DFT results

- Ru$_2$TiY in P4/mmm: r2SCAN (remark: metallic, and in good metals electrons carry most of the heat) electron thermal conductivity k$_e$ at 300 K (WF law) 130 W/(m K), B/G 2.42, longitudinal acoustic velocity 5.49 km s⁻¹, v$_t$ 2.83 km s⁻¹, average acoustic velocity 3.17 km s⁻¹, Debye temp. 368 K, κ$_{ph}$,min 0.94 W/(m K)
- Tl$_4$SiS$_4$ in Cc: r2SCAN+rVV10 G-modulus 8.1 GPa, elastic modulus 21.7 GPa, Poisson ratio 0.34, calculated density 6.67 g/cm³, bulk modulus 22.5 GPa, A^U 0.92 [lab value: Tl4SiS4 (monoclinic): density = 6.59 g/cm³ (calculated from lattice parameters, X-ray)]
- CaAl2Se4 in Cccm: r2SCAN+rVV10 B/G 1.74, longitudinal acoustic velocity 4.27 km s⁻¹, v$_t$ 2.43 km s⁻¹, average acoustic velocity 2.71 km s⁻¹, Debye temp. 276 K, κ$_{ph}$,min 0.60 W/(m K)
- CaSn$_2$O$_{10}$P$_2$ in Fddd: r2SCAN shifted to the HSE06 gap direct absorption edge (α = 1 μm⁻¹) 4.81 eV, calculated absorption onset relative to the band gap 0.37 eV, direct absorption edge (α = 10 μm⁻¹) 6.62 eV, α at 589 nm (direct transitions only) 0.00 per μm, η$_{max}$ of an ideal 0.5 μm thick solar cell (direct transitions only) 0.0 %
- C$_{16}$H$_{12}$Cl$_4$N$_2$O$_2$ in C2/c: r2SCAN+rVV10 energy offset between the first and second valence bands 0.00 eV
- Al$_5$ZnV$_6$ in Immm: r2SCAN bulk modulus 117 GPa
- CoZrHf in Ima2: r2SCAN V$_{zz}$ at the Hf nucleus 20.9 ×10²¹ V/m², quadrupole asymmetry parameter for hafnium 0.91, abs(C$_Q$) for Hf 1706 MHz, highest nuclear quadrupole resonance frequency of hafnium 333 MHz, V$_{zz}$ at the Zr nucleus 8.90 ×10²¹ V/m², quadrupole asymmetry parameter for zirconium 0.67
- Rh$_2$Ni$_2$Co$_3$ in C2/m: r2SCAN average volume per atom 11.8 A^3/atom
- SnScCuSeS$_2$ in Cmcm: r2SCAN V$_{zz}$ at the Cu nucleus 2.77 ×10²¹ V/m², quadrupole asymmetry parameter for copper 0.74, abs(C$_Q$) for Cu 14.7 MHz, highest nuclear quadrupole resonance frequency of copper 8.01 MHz, V$_{zz}$ at the Sc nucleus 1.27 ×10²¹ V/m², quadrupole asymmetry parameter for scandium 0.29
- SrZn(OH)$_4$·H$_2$O in P$\bar{1}$: r2SCAN energy offset between the first and second valence bands 0.00 eV
- Ir$_2$La$_2$Te in P6$_3$/mmc: r2SCAN+rVV10 formation enthalpy -1.20 eV per atom
- MgNaCsTe$_2$ in C2/m: r2SCAN+rVV10 energy above the convex hull 30 meV/atom, atomization energy per atom 2.92 eV per atom, calculated density 3.84 g/cm³, formation energy per atom including spin-orbit coupling -1.170 eV per atom
- Fe$_2$CaCl$_8$ in C2/c: r2SCAN+U+rVV10 V$_{zz}$ at the Ca nucleus -0.192 ×10²¹ V/m², quadrupole asymmetry parameter for calcium 0.63, abs(C$_Q$) for Ca 0.189 MHz, highest nuclear quadrupole resonance frequency of calcium 0.039 MHz, V$_{zz}$ at the Fe nucleus -4.59 ×10²¹ V/m², quadrupole asymmetry parameter for iron 0.50
- C18H14Cl4CuN4O10 in P-1: HSE06 calculated band gap 2.09 eV
- In$_2$Au$_2$Ca in P2$_1$/m: r2SCAN average volume per atom 23.5 A^3/atom
- Th3NH5 in C2/c: r2SCAN N–Th nearest-neighbor distance 2.29 angstrom, H–Th nearest-neighbor distance 2.38 angstrom